Relaxed structures from a DFT study of Zr on Si's site next to interstitial F in SiO2 (P3221)

They can include metastable forms and reference structures, such as a clean host or a free molecule. Learned potentials proposed many of the starting structures, and made any amorphous part.

A periodic cell (FO96Si47Zr, net moment 1 μB), relaxed in HSE06:
145
Lattice="-12.4556 4.3147 0 -2.4911 -12.9442 0 7.4733 4.3147 10.9336" pbc="T T T"
Si -8.658 -6.365 0.022
Si -1.217 -2.089 0
Si -11.114 -2.048 0.012
Si -8.675 2.282 0.035
Si -13.673 -6.256 0.089
O -4.773 -10.463 0.705
O -2.215 -6.16 0.686
O -12.232 -5.994 0.747
O -4.753 -1.83 0.731
O -9.688 -1.71 0.673
O -12.236 2.457 0.688
O -7.249 2.526 0.741
O -7.247 -6.118 0.759
O -9.757 -6.808 1.115
O -4.735 -6.813 1.08
O -12.124 -2.588 1.136
O -7.241 -2.535 1.075
O -4.764 1.726 1.069
O -9.743 1.774 1.135
O -2.263 -11.08 1.206
O -2.262 -2.508 1.157
Si -1.12 -6.653 1.774
Si -6.137 -6.577 1.835
Si -11.176 -6.543 1.828
Si -8.654 -2.244 1.79
Si -11.177 2.028 1.825
Si -6.159 2.02 1.813
Si -3.722 -10.881 1.851
Si -3.686 -2.255 1.86
O -1.52 -8.12 2.33
O -9.211 -3.605 2.445
O -11.683 -7.922 2.49
O -6.643 0.66 2.523
O -6.595 -7.947 2.554
O -4.119 -3.615 2.613
O 0.797 -3.641 2.555
O -1.692 0.712 2.592
O -3.606 -9.691 2.937
O -1.006 -5.526 2.938
O -8.504 -1.133 2.947
O -3.59 -1.067 2.945
O 1.401 -1.104 2.919
O -5.969 3.165 2.926
O -11.054 -5.415 2.97
O -5.974 -5.43 2.959
Si -2.51 -8.65 3.48
Si -7.583 -8.635 3.632
Si -10.113 -4.279 3.601
Si -7.573 -0.023 3.648
Si -10.106 4.312 3.613
Si -0.126 -4.372 3.659
Si -5.066 -4.333 3.703
Si -2.642 -0.001 3.688
O -3.287 -7.309 3.928
O -8.601 -7.541 4.236
O -11.024 -3.178 4.339
O -8.506 1.089 4.342
O 1.421 1.099 4.338
O -1.096 -3.287 4.363
O -6.014 -3.249 4.417
O -3.571 1.103 4.408
O -1.669 -9.301 4.692
O -9.153 -4.968 4.686
O -9.152 3.61 4.711
O 0.817 -5.01 4.805
O -1.725 -0.756 4.779
O -6.642 -0.716 4.765
O -4.197 3.645 4.809
O -4.158 -5.042 4.859
Si -3.39 -6.402 5.247
Si -8.678 -6.356 5.337
Si -8.673 2.257 5.442
Si 1.308 2.285 5.424
Si 1.364 -6.363 5.489
Si -6.145 -2.058 5.501
Si -1.227 -2.121 5.479
Si -3.723 2.269 5.516
O -1.969 -6.182 5.943
O -7.203 -6.109 5.914
O -4.373 -7.458 6.09
O -9.638 -1.79 6.133
O 2.735 2.534 6.126
O -4.714 -1.771 6.177
O 0.195 -1.83 6.179
O -7.272 2.53 6.19
O -2.301 2.524 6.222
O 2.697 -2.524 6.536
O 0.232 1.875 6.546
O -7.215 6.144 6.507
O -2.278 -2.592 6.61
O -7.184 -2.505 6.648
O -4.796 1.822 6.633
O 0.392 -6.845 6.688
Si 3.818 2.061 7.229
Zr -5.968 -6.638 7.292
Si -1.09 -6.561 7.259
Si -8.635 -2.275 7.304
Si -3.68 -2.232 7.327
Si 1.298 -2.249 7.28
Si -6.242 2.007 7.317
Si -1.171 2.11 7.294
F -3.996 -6.047 7.515
O -6.721 0.593 7.925
O 3.346 0.691 7.937
O -1.645 -7.878 7.998
O -9.134 -3.657 7.96
O 0.852 -3.597 8.033
O -1.565 0.736 8.029
O -4.278 4.733 8.035
O -4.241 -3.505 8.119
O -1.061 -5.352 8.324
O 1.467 -1.076 8.374
O -3.483 -1.022 8.37
O 3.938 3.195 8.368
O -1.039 3.29 8.387
O 3.888 -5.474 8.47
O -6.193 3.054 8.55
O -6.203 -5.271 8.636
Si 2.387 -8.656 9.081
Si -0.118 -4.303 9.106
Si -7.637 -0.011 9.112
Si -2.536 0.041 9.11
Si 2.42 0.017 9.076
Si -0.085 4.365 9.117
Si -5.153 -4.221 9.245
Si -5.241 4.184 9.194
O 1.448 -7.551 9.779
O -1.044 -3.211 9.843
O 3.894 -3.175 9.757
O 1.482 1.126 9.776
O -3.473 1.159 9.79
O -6.137 5.365 9.826
O -1.04 5.439 9.849
O -6.063 -3.098 9.934
O 0.787 -5.051 10.212
O -1.637 -0.681 10.237
O 3.352 -0.663 10.21
O 0.848 3.635 10.214
O 5.786 3.589 10.217
O -4.184 -4.96 10.314
O -6.71 -0.601 10.292
O -4.283 3.608 10.35
Si 1.29 -6.413 10.905
Si 3.82 -2.043 10.905
Si 1.317 2.257 10.912

A periodic cell (FO96Si47Zr, charge -1), relaxed in HSE06:
145
Lattice="-12.4556 4.3147 0 -2.4911 -12.9442 0 7.4733 4.3147 10.9336" pbc="T T T"
Si -6.098 -10.703 0.04
Si -8.653 -6.358 0.001
Si -3.693 -6.297 0.015
Si -13.677 -6.042 0.011
Si -1.196 -2.221 0.001
Si -8.509 2.137 0.006
F -13.265 -8.695 0.341
O -4.681 -10.322 0.693
O -7.251 -6.077 0.743
O -2.273 -6.078 0.743
O -12.194 -5.953 0.673
O -4.749 -1.864 0.729
O -9.766 -1.835 0.694
O -7.055 2.214 0.695
O -12.258 2.207 0.763
O -9.749 -6.793 1.097
O -4.759 -6.801 1.12
O -2.303 -2.698 1.075
O -12.248 -2.588 1.079
O -7.26 -2.506 1.083
O -9.623 1.861 1.147
O -2.194 -10.874 1.198
O -4.565 1.715 1.228
Si -11.174 -6.497 1.794
Si -6.176 -6.549 1.847
Si -1.174 -6.548 1.829
Si -3.662 -2.303 1.835
Si -8.673 -2.241 1.801
Si -11.063 2.056 1.828
Si -3.644 -10.755 1.85
Si -6.026 1.914 1.87
O -11.628 -7.855 2.522
O -6.655 -7.921 2.544
O -1.617 0.791 2.503
O -1.693 -7.851 2.618
O -9.114 -3.592 2.554
O -4.182 -3.588 2.65
O -6.475 0.58 2.648
O -11.39 0.69 2.649
O -11.019 -5.353 2.929
O -0.916 -5.362 2.89
O -8.535 -1.051 2.876
O -3.423 -1.083 2.859
O 1.427 -1.066 2.923
O -5.993 3.149 2.905
O -3.612 -9.633 3.012
O -6.048 -5.397 2.968
Si -7.593 -8.669 3.623
Si -2.524 0.03 3.596
Si -10.084 4.36 3.598
Si -2.637 -8.561 3.714
Si -10.044 -4.306 3.658
Si -5.15 -4.295 3.727
Si 0.023 -4.303 3.665
Si -7.594 -0.002 3.651
O -8.523 1.17 4.247
O -8.615 -7.621 4.295
O -0.938 -3.191 4.324
O -3.502 1.075 4.344
O 1.45 1.157 4.315
O -3.582 -7.482 4.437
O -10.931 -3.214 4.435
O -6.117 -3.204 4.415
O -9.101 -5.065 4.72
O -1.55 -0.66 4.679
O -4.166 3.593 4.747
O -9.16 3.662 4.735
O -1.69 -9.285 4.804
O 0.858 -5.034 4.841
O -4.246 -4.994 4.858
O -6.817 -0.708 4.861
Si -8.676 -6.455 5.407
Si -1.131 -2.027 5.425
Si -8.672 2.283 5.406
Si -6.211 -2.035 5.532
Si -3.682 2.229 5.458
Si 1.304 2.276 5.459
Si 1.331 -6.393 5.562
Si -3.727 -6.34 5.568
O -7.215 -6.291 6.044
O -4.749 -1.68 6.096
O -7.246 2.509 6.125
O -2.28 -6.065 6.214
O 0.248 -1.786 6.224
O -2.274 2.507 6.188
O 2.711 2.54 6.202
O -9.744 -1.818 6.352
O -2.267 -2.459 6.466
O 2.729 -2.539 6.518
O -4.776 1.753 6.548
O 0.229 1.75 6.536
O -7.252 6.091 6.548
O 0.197 -6.885 6.598
O -4.758 -6.843 6.7
O -7.22 -2.494 6.7
Si -3.695 -2.252 7.196
Si -6.208 1.993 7.248
Si -6.266 -6.734 7.277
Si -1.212 -6.561 7.313
Si 1.343 -2.278 7.297
Si -1.181 2.007 7.264
Si 3.806 2.07 7.29
Si -8.623 -2.237 7.446
O -4.221 -3.613 7.8
O -6.719 0.632 7.938
O -1.663 0.636 7.944
O -4.231 4.767 7.852
O -1.74 -7.905 8.019
O 0.881 -3.637 8.032
O 3.326 0.714 8.012
O -9.038 -3.635 8.129
O -1.01 -5.404 8.404
O -3.522 -1.138 8.365
O 1.524 -1.137 8.421
O -6.112 3.089 8.425
O -1.001 3.12 8.406
O 3.991 3.223 8.401
O -6.393 -5.68 8.463
O 3.916 -5.393 8.571
Si -0.081 -4.325 9.136
Si -2.599 -0.041 9.07
Si 2.395 0.013 9.126
Si -5.141 4.203 9.061
Si -0.106 4.243 9.127
Si 2.447 -8.678 9.185
Si -7.631 0.116 9.174
Zr -5.299 -4.306 9.34
O -6.206 -2.54 9.578
O 3.851 -3.023 9.715
O -6.066 5.335 9.734
O -0.996 -3.206 9.838
O -3.537 1.065 9.774
O 1.398 1.081 9.795
O 1.515 -7.569 9.888
O -1.109 5.169 9.951
O -3.683 -5.194 10.058
O -1.646 -0.693 10.197
O -4.202 3.559 10.202
O 0.933 3.594 10.176
O 0.801 -5.062 10.268
O 3.309 -0.577 10.316
O 5.821 3.51 10.302
O -6.74 -0.257 10.472
Si -3.703 2.201 10.904
Si 1.317 2.229 10.923

A periodic cell (FO96Si47Zr, net moment 1 μB), relaxed in DD-r2SCAN (41.7% exact exchange):
145
Lattice="-12.2604 4.2471 0 -2.4521 -12.7414 0 7.3562 4.2471 10.7833" pbc="T T T"
Si -8.514 -6.238 0.024
Si -10.928 -1.982 0.011
Si -1.184 -2.037 0.002
Si -8.521 2.275 0.031
Si -13.447 -6.137 0.09
O -9.493 -1.675 0.636
O -4.644 -10.281 0.663
O -2.14 -6.06 0.651
O -7.086 -6.018 0.704
O -11.988 -5.91 0.688
O -4.637 -1.82 0.698
O -12.003 2.419 0.654
O -7.076 2.479 0.681
O -9.553 -6.705 1.147
O -4.619 -6.719 1.102
O -11.891 -2.552 1.144
O -7.09 -2.502 1.114
O -4.629 1.703 1.113
O -2.178 -10.892 1.238
O -2.182 -2.495 1.17
O -9.54 1.766 1.157
Si -3.647 -10.716 1.834
Si -1.084 -6.565 1.752
Si -10.988 -6.463 1.803
Si -6.034 -6.501 1.808
Si -3.61 -2.263 1.842
Si -8.516 -2.229 1.777
Si -10.984 1.984 1.807
Si -6.049 1.963 1.793
O -1.505 -8.021 2.28
O -11.517 -7.836 2.425
O -9.101 -3.583 2.388
O -6.566 0.604 2.449
O -6.529 -7.866 2.481
O 0.787 -3.617 2.501
O -1.686 0.676 2.526
O -4.062 -3.618 2.566
O -3.568 -9.555 2.938
O -0.995 -5.466 2.924
O -3.543 -1.102 2.938
O 1.352 -1.112 2.92
O -5.918 3.074 2.934
O -10.917 -5.365 2.962
O -5.915 -5.388 2.952
O -8.409 -1.149 2.951
Si -2.488 -8.496 3.441
Si -7.497 -8.506 3.588
Si -0.136 -4.3 3.616
Si -9.993 -4.213 3.559
Si -7.485 -0.021 3.601
Si -2.622 -0.002 3.637
Si -9.973 4.254 3.571
Si -5.016 -4.284 3.666
O -3.242 -7.146 3.853
O -8.491 -7.393 4.163
O -8.394 1.119 4.249
O 1.377 1.135 4.246
O -5.942 -3.168 4.329
O -1.099 -3.201 4.276
O -10.89 -3.094 4.257
O -3.552 1.113 4.309
O -1.659 -9.101 4.67
O -9.044 -4.857 4.663
O -6.563 -0.667 4.735
O -9.034 3.602 4.693
O -4.142 -4.968 4.848
O 0.79 -4.892 4.785
O -1.711 -0.701 4.752
O -4.148 3.621 4.774
Si -3.331 -6.297 5.204
Si -8.534 -6.236 5.275
Si 1.351 -6.245 5.424
Si -1.193 -2.064 5.408
Si -6.037 -2.004 5.427
Si -3.657 2.243 5.438
Si -8.523 2.25 5.374
Si 1.307 2.285 5.355
O -1.896 -6.098 5.845
O -7.053 -5.999 5.803
O -4.266 -7.458 5.976
O -9.445 -1.77 6.022
O 2.746 2.506 6.012
O 0.241 -1.799 6.063
O -4.596 -1.732 6.052
O -7.109 2.502 6.075
O -2.218 2.464 6.093
O 2.706 -2.485 6.492
O 0.285 1.854 6.502
O -7.053 6.047 6.47
O 0.426 -6.737 6.639
O -7.026 -2.466 6.597
O -2.2 -2.544 6.56
O -4.679 1.783 6.578
Si 3.771 2.013 7.143
Zr -5.85 -6.56 7.184
Si -1.062 -6.484 7.172
Si -8.485 -2.26 7.21
Si -3.616 -2.204 7.228
Si 1.293 -2.237 7.187
Si -6.129 1.961 7.221
Si -1.136 2.053 7.195
F -3.902 -5.937 7.317
O -9.003 -3.636 7.833
O -6.637 0.556 7.79
O 3.267 0.647 7.805
O -1.636 -7.802 7.866
O 0.817 -3.587 7.89
O -1.548 0.678 7.888
O -4.208 4.605 7.896
O -4.216 -3.467 7.975
O -1.074 -5.309 8.256
O 1.418 -1.099 8.305
O -3.461 -1.028 8.296
O 3.852 3.114 8.3
O -1.055 3.203 8.307
O 3.803 -5.416 8.384
O -6.112 2.979 8.463
O -6.104 -5.245 8.56
Si 2.326 -8.514 8.97
Si -0.146 -4.233 8.988
Si -7.542 -0.007 8.988
Si 2.353 0.017 8.962
Si -2.522 0.051 8.989
Si -0.112 4.292 9.001
Si -5.097 -4.15 9.124
Si -5.173 4.126 9.066
O 1.402 -7.385 9.62
O 3.811 -3.09 9.596
O 1.423 1.141 9.617
O -3.437 1.204 9.608
O -6.052 5.331 9.643
O -1.059 -3.11 9.666
O -1.061 5.395 9.672
O -6.013 -3.026 9.772
O 0.743 -4.924 10.126
O -1.647 -0.62 10.148
O 3.278 -0.614 10.112
O 0.804 3.612 10.127
O 5.669 3.577 10.13
O -4.117 -4.831 10.202
O -6.621 -0.554 10.177
O -4.24 3.602 10.253
Si 1.286 -6.281 10.768
Si 3.771 -1.992 10.762
Si 1.301 2.235 10.778

A periodic cell (FO96Si47Zr, charge -1), relaxed in DD-r2SCAN (41.7% exact exchange):
145
Lattice="-12.2604 4.2471 0 -2.4521 -12.7414 0 7.3562 4.2471 10.7833" pbc="T T T"
Si -6.003 -10.513 0.049
Si -8.517 -6.229 0.002
Si -3.637 -6.158 0.012
Si -13.462 -5.895 0.019
Si -8.36 2.183 0.002
F -13.178 -8.564 0.351
O -11.965 -5.854 0.617
O -9.576 -1.8 0.629
O -6.893 2.178 0.631
O -4.573 -10.154 0.652
O -7.096 -5.969 0.686
O -2.207 -5.944 0.689
O -4.66 -1.796 0.665
O -12.048 2.102 0.709
O -9.557 -6.662 1.134
O -4.646 -6.683 1.144
O -2.264 -2.67 1.07
O -12.026 -2.54 1.081
O -7.115 -2.487 1.109
O -2.121 -10.642 1.236
O -9.433 1.864 1.155
O -4.456 1.697 1.26
Si -3.584 -10.588 1.833
Si -6.08 -6.463 1.817
Si -11.003 -6.407 1.771
Si -1.158 -6.449 1.79
Si -3.627 -2.274 1.79
Si -8.545 -2.235 1.769
Si -5.932 1.865 1.845
Si -10.887 2.002 1.796
O -11.488 -7.765 2.447
O -1.599 0.749 2.434
O -6.59 -7.838 2.453
O -1.714 -7.752 2.527
O -9.027 -3.587 2.464
O -4.193 -3.553 2.555
O -6.425 0.533 2.57
O -11.2 0.635 2.596
O -3.4 -1.091 2.839
O -10.911 -5.301 2.933
O -0.925 -5.304 2.882
O -8.446 -1.087 2.876
O 1.35 -1.072 2.894
O -5.95 3.068 2.899
O -3.608 -9.503 3.012
O -6.003 -5.356 2.971
Si -2.518 0.042 3.536
Si -9.979 4.297 3.54
Si -7.52 -8.524 3.563
Si -9.944 -4.229 3.605
Si -0.001 -4.223 3.614
Si -7.524 -0.005 3.6
Si -2.637 -8.41 3.655
Si -5.124 -4.219 3.671
O -8.51 -7.44 4.192
O -0.952 -3.077 4.197
O -3.487 1.115 4.224
O -8.441 1.178 4.157
O 1.378 1.179 4.227
O -3.56 -7.306 4.336
O -10.806 -3.095 4.32
O -6.075 -3.116 4.328
O -9.013 -4.93 4.699
O -1.578 -0.597 4.661
O -9.067 3.636 4.692
O -4.144 3.589 4.709
O -1.689 -9.086 4.757
O -4.204 -4.855 4.811
O 0.793 -4.894 4.835
O -6.744 -0.649 4.827
Si -8.543 -6.317 5.331
Si -1.121 -1.97 5.341
Si -8.549 2.267 5.327
Si -3.631 2.226 5.368
Si 1.283 2.278 5.38
Si 1.304 -6.258 5.487
Si -3.671 -6.198 5.487
Si -6.121 -1.973 5.458
O -7.079 -6.162 5.934
O -4.649 -1.646 5.972
O -7.109 2.474 5.991
O -2.217 -5.958 6.101
O 0.269 -1.755 6.098
O -2.212 2.48 6.056
O 2.708 2.512 6.07
O -9.56 -1.777 6.225
O -2.207 -2.447 6.398
O 0.226 -6.782 6.545
O 2.713 -2.494 6.471
O -4.676 1.718 6.471
O 0.258 1.763 6.494
O -7.104 5.99 6.491
O -4.663 -6.724 6.626
O -7.078 -2.439 6.65
Si -3.642 -2.246 7.084
Si -6.115 1.942 7.129
Si -6.17 -6.637 7.17
Si -1.196 -6.486 7.213
Si 1.31 -2.261 7.201
Si -1.173 1.976 7.164
Si 3.746 2.017 7.185
Si -8.493 -2.203 7.35
O -4.211 -3.595 7.642
O -4.201 4.666 7.697
O -6.654 0.591 7.788
O -1.67 0.599 7.791
O -1.744 -7.84 7.854
O 0.82 -3.618 7.89
O 3.23 0.663 7.854
O 3.329 -7.845 7.994
O -1.036 -5.374 8.341
O -3.49 -1.168 8.272
O 1.441 -1.146 8.342
O -6.047 3.004 8.32
O -1.066 3.059 8.33
O 3.893 3.134 8.321
O -6.318 -5.63 8.378
O 3.804 -5.316 8.485
Si -2.592 -0.04 8.932
Si -5.098 4.139 8.915
Si -0.124 -4.262 9.019
Si 2.305 0.025 8.992
Si -7.548 0.131 9.041
Si -0.175 4.205 8.992
Si 2.375 -8.543 9.065
Zr -5.268 -4.215 9.224
O -6.162 -2.461 9.45
O -6.029 5.273 9.546
O 3.762 -2.928 9.556
O -3.522 1.081 9.59
O 1.335 1.133 9.606
O 1.453 -7.424 9.736
O -1.023 -3.122 9.675
O -1.138 5.229 9.719
O -3.627 -4.958 10.019
O -1.651 -0.637 10.081
O -4.165 3.544 10.07
O 0.81 3.596 10.098
O 0.758 -4.944 10.167
O 3.202 -0.52 10.201
O 5.713 3.481 10.188
O -6.648 -0.197 10.332
Si -3.644 2.191 10.735
Si 6.167 2.057 10.77
Si 1.273 2.232 10.767

A periodic cell (FO96Si47Zr, net moment 1 μB), relaxed in r2SCAN:
145
Lattice="-12.2978 4.2601 0 -2.4596 -12.7802 0 7.3787 4.2601 10.8319" pbc="T T T"
Si -8.535 -6.245 0.019
Si -10.954 -1.98 0.015
Si -1.171 -2.029 0.002
Si -8.54 2.289 0.038
Si -13.479 -6.154 0.08
O -4.627 -10.301 0.639
O -2.124 -6.08 0.639
O -9.492 -1.68 0.619
O -12.001 2.445 0.632
O -7.082 -6.02 0.68
O -11.997 -5.927 0.661
O -4.608 -1.808 0.664
O -7.068 2.512 0.658
O -4.612 -6.763 1.125
O -4.614 1.708 1.146
O -9.555 -6.741 1.169
O -11.9 -2.571 1.174
O -7.073 -2.51 1.151
O -2.147 -2.505 1.202
O -9.534 1.774 1.206
O -2.155 -10.948 1.255
Si -3.646 -10.77 1.833
Si -1.079 -6.596 1.765
Si -11.013 -6.494 1.807
Si -6.051 -6.533 1.812
Si -3.607 -2.276 1.841
Si -8.53 -2.245 1.788
Si -11.009 1.989 1.822
Si -6.064 1.968 1.8
O -1.506 -8.07 2.29
O -11.555 -7.886 2.416
O -9.118 -3.623 2.385
O -6.597 0.583 2.428
O -6.564 -7.918 2.467
O -4.081 -3.659 2.53
O 0.785 -3.65 2.49
O -1.695 0.638 2.503
O -3.589 -9.617 2.97
O -1.022 -5.494 2.957
O -10.968 -5.395 2.988
O -5.953 -5.424 2.984
O -8.46 -1.165 2.986
O -3.578 -1.128 2.977
O 1.328 -1.126 2.965
O -5.968 3.067 2.977
Si -2.504 -8.538 3.463
Si -7.538 -8.529 3.606
Si -0.149 -4.307 3.633
Si -10.034 -4.224 3.575
Si -7.521 -0.015 3.612
Si -2.641 -0.003 3.649
Si -10.014 4.271 3.592
Si -5.039 -4.291 3.667
O -3.283 -7.169 3.839
O -8.541 -7.394 4.166
O -10.95 -3.082 4.246
O -8.44 1.147 4.244
O 1.361 1.162 4.247
O -5.977 -3.155 4.313
O -1.127 -3.189 4.276
O -3.581 1.139 4.298
O -1.673 -9.101 4.727
O -9.088 -4.843 4.718
O -9.063 3.647 4.742
O 0.788 -4.875 4.825
O -1.717 -0.669 4.795
O -6.584 -0.634 4.771
O -4.169 3.661 4.817
O -4.132 -4.938 4.866
Si -3.335 -6.301 5.196
Si -8.556 -6.242 5.307
Si 1.35 -6.255 5.443
Si -1.19 -2.055 5.434
Si -6.052 -1.998 5.443
Si -8.538 2.271 5.4
Si 1.317 2.3 5.391
Si -3.659 2.263 5.459
O -7.053 -6.001 5.812
O -1.896 -6.078 5.86
O -4.249 -7.411 6.033
O -9.463 -1.769 6.031
O 2.781 2.524 6.026
O 0.27 -1.791 6.067
O -4.588 -1.725 6.056
O -7.098 2.523 6.083
O -2.194 2.486 6.089
O 2.746 -2.502 6.546
O -7.047 6.052 6.529
O -2.182 -2.551 6.614
O -7.031 -2.486 6.631
O -4.661 1.775 6.628
O 0.314 1.84 6.564
O 0.43 -6.77 6.674
Zr -5.86 -6.608 7.211
Si -1.075 -6.51 7.201
Si -8.51 -2.279 7.237
Si 1.305 -2.257 7.218
Si -1.138 2.044 7.227
Si 3.79 2.007 7.183
Si -3.627 -2.22 7.259
Si -6.135 1.958 7.255
F -3.896 -5.969 7.478
O -9.037 -3.674 7.846
O -6.655 0.532 7.805
O 3.271 0.618 7.823
O -1.659 -7.851 7.876
O 0.817 -3.633 7.895
O -1.576 0.644 7.891
O -4.222 4.58 7.917
O -4.241 -3.514 7.975
O -1.101 -5.346 8.319
O 3.799 -5.45 8.435
O -3.511 -1.055 8.367
O 1.4 -1.127 8.37
O 3.843 3.102 8.368
O -1.081 3.183 8.374
O -6.148 2.969 8.524
O -6.161 -5.281 8.599
Si 2.322 -8.539 9.014
Si -0.156 -4.246 9.026
Si -7.572 -0.01 9.025
Si -2.553 0.05 9.029
Si 2.349 0.01 9.007
Si -0.124 4.297 9.044
Si -5.197 4.135 9.114
Si -5.134 -4.175 9.151
O 1.383 -7.39 9.644
O 3.801 -3.09 9.616
O 1.403 1.149 9.648
O -3.476 1.227 9.63
O -1.081 -3.096 9.679
O -6.084 5.365 9.668
O -1.088 5.397 9.731
O -6.055 -3.02 9.778
O 0.745 -4.906 10.194
O -1.662 -0.591 10.214
O 3.288 -0.596 10.181
O -6.643 -0.533 10.24
O 0.82 3.645 10.184
O 5.69 3.62 10.198
O -4.143 -4.834 10.256
O -4.257 3.64 10.329
Si 1.297 -6.286 10.817
Si 3.787 -1.999 10.81
Si 1.321 2.251 10.826
